Calculated properties

compound	symmetry	system	theory	result
BaCdSiTe4	I222	-	r2SCAN+rVV10	rigidity modulus 15 GPa; tensile modulus 37 GPa
Sr3Al10Si2	I4/mmm	-	DFT (r2SCAN)	formation energy from the elements -0.26 eV per atom
CuGaSiTe2Se2	C2	-	hybrid DFT (HSE06)	calculated Eg^dir 2.21 eV
Ti4GeC3	R-3m	-	DFT (r2SCAN)	mean atomic volume 11.8 Å3/atom
Er2SiO5	P2_1/c	-	DFT (r2SCAN)	static dielectric constant κ 12.6
Cu2CdGe4S10	I-42d	V_S	the study of a defect in HSE06 (on r2SCAN's structures)	EA − E_VBM of the defect (HSE06) 1.01 eV; HSE06-calculated depth of the deepest anion vacancy defect level, measured from the nearer of the VBM and CBM 1.07 eV
Hf4Nb6InSn4C8	P2/m	-	DFT (r2SCAN)	K0 111 GPa
HfTa3	Fm-3m	(3 1 0) surface plane	r2SCAN+rVV10	surface energy γ 2.64 J m⁻²